Simulation summary

At the DFT-r2SCAN level, the nitrogen–nitrogen complex (N_i–N_i) in hexagonal GaN (charge 0, C1 symmetry, local vibrational mode: the 3rd highest of 7 found about its light atoms) shows a ν_harm of 1006 1/cm, an ω_harm (¹⁴N → ¹⁵N at both defect N sites) of 986 1/cm and a harmonic vibrational wavenumber after ¹⁴N → ¹⁵N isotopic substitution of one N atom 1.36 Å from the defect's N of 993 1/cm.

At the RPBE at r²SCAN's lattice level, the vacancy–boron complex (VSi–BGe) in zinc-blende SiGe in F-43m (an ordered alloy, charge -1, C3v symmetry, local vibrational mode: the highest of 3, 2-fold degenerate) (remark: the ground state's spin is unsure; another spin is lower in r2SCAN) shows a vibrational wavenumber in the harmonic approximation using a cell with 64 sites and a single k point of 693 1/cm.

At the r²SCAN+rVV10 level, the band of the C-C stretch of CH bonded to two C, Pt and Ru (mixed with the bend of CH bonded to two C, Pt and Ru; C-C stretch of C bonded to three C and Pt; the higher in wavenumber of 2 such; one mode per cell) at the reacting site after the step Pt(MeCp)Me3 → C9H15Pt* + H* (Pt(MeCp)Me3 dissociates at a C-H bond of the ring's methyl) on pristine Ru(0001) (lateral cell size 1.0 nm²) (remark: such values missed their lab check in r2SCAN+rVV10; the product may have lower forms) shows a ν̃_harm of 1279 1/cm and a harmonic frequency with H replaced by D of 1235 1/cm.

According to rev-vdW-DF2, the band of the Si-O stretch of O bonded to La and Si (the lower in wavenumber of 2 such; one mode per cell) at the reacting site before the step La-O-H* + HfCl4 → La-O-HfCl3* + HCl (earlier: LaCp3 binds at O-H and loses Cp as CpH, then H2O replaces the grafted group's Cp with OH, releasing CpH (twice)) on (101) surface of α-cristobalite SiO2 with 4.9 Q³ silanols/nm² (lateral cell size 1.6 nm²) (remark: such values missed their lab check in r2SCAN+rVV10; other bonds also changed, which the equation doesn't show) has a ν̃_harm of 998 1/cm.

At the rev-vdW-DF2 level, the band of the bend of NH bonded to Hf and Si (mixed with the N-C stretch of CH3 bonded to N; 2 modes per cell) at the reacting site after the step N-H* + Hf(NEtMe)4 → N-Hf(NEtMe)3* + HNEtMe on dimerized Si(100)-(2×1) slab with one Si–NH2 and one Si–H bond per dimer (all Si–NH2 on the same side of the row) (lateral cell size 1.2 nm²) (remark: the product may have lower forms) shows a mean harmonic wavenumber weighted by IR intensity of 971 1/cm.

At the r²SCAN+rVV10 level, the band of the skeletal bend at Si bonded to Cl, two O and Si (mixed with the symmetric Si-Cl stretch of Cl bonded to Si; one mode per cell) at the reacting site after the step O-Si(SiCl3)Cl2* + H2O → O-Si(SiCl3)Cl(OH)* + HCl (earlier: Si2Cl6 binds at O-H and loses Cl as HCl; SiCl3 = trichlorosilyl) on amorphous InGaZnO4 with a surface OH density of 6.9 nm⁻² (lateral cell size 1.2 nm²) (remark: such values missed their lab check in r2SCAN+rVV10; one small patch, and a learned potential made the glass; the product may have lower forms) shows a ν̃_harm of 415 1/cm and a harmonic frequency with H replaced by D of 412 1/cm.

According to rev-vdW-DF2, the band of the rock of CH3 bonded to N (2 modes per cell) at the reacting site after the step NMe2* → NMe* + CH3* (earlier: NMe2 is adsorbed alone) on bare Mo(110) (1.1 nm² cell) (remark: such values missed their lab check in r2SCAN+rVV10; the product may have lower forms) has a mean harmonic wavenumber weighted by IR intensity of 1070 1/cm.

At the DFT-r2SCAN level, the lanthanum–carbon complex (LaZr–CO) in HfZrO4 in Pc (polar orthorhombic phase, Hf and Zr in alternate (001) planes, charge 0, at a 3-fold site of O, C1 symmetry, local vibrational mode: the only one, mainly a stretch of O-C) (remark: its lab check passed, but had no case like this) shows a ν_harm of 934 1/cm, a harmonic frequency with ¹³C substituted for ¹²C at the defect C atom of 912 1/cm and a ¹⁸O-labelled mode wavenumber in the harmonic approximation (label replacing one ¹⁶O at 1.44 Å from the C of the defect) of 915 1/cm.

At the DFT-PBEsol level, the band of the rock of CH3 bonded to N (mixed with the motion of the slab's own bonds; Al-N stretch of N bonded to Al and two C; the 4th highest in wavenumber of 4 such; one mode per cell) at the reacting site after the step SiMe3(NMe2) → SiMe3* + NMe2* on bare Al(111) (1.1 nm² cell) (remark: such values missed their lab check in r2SCAN+rVV10; the product may have lower forms) shows a ν̃_harm of 356 1/cm.

At the RPBE at r²SCAN's lattice level, B on Al's site next to Ca on Al's site in wurtzite AlN in P63mc (charge +1, C1 symmetry, local vibrational mode: the highest of 2, mainly a stretch of N-B) shows a ν_harm of 1115 1/cm.

According to RPBE at r²SCAN's lattice, N on O's site next to Si on Zr's site in monoclinic ZrO2 in P21/c (charge -1, at a 4-fold site of O, C1 symmetry, local vibrational mode: the highest of 3, mainly a stretch of O-Si) (remark: its lab check passed, but had no case like this) has a ν_harm of 839 1/cm.

According to rev-vdW-DF2, the band of the antisymmetric C-H stretch of CH3 bonded to Al (4 modes per cell) at the reacting site after the step O-SiMe3* + AlMe3 → O-AlMe2* + SiMe4 (earlier: SiMe3(NMe2) binds at O-H and loses NMe2 as HNMe2) on hydroxylated α-Al2O3(0001), with 15.3 bridging OH per nm² (1.4 nm² cell) (remark: such values missed their lab check in r2SCAN+rVV10; the product may have lower forms) has a mean harmonic wavenumber weighted by IR intensity of 2973 1/cm.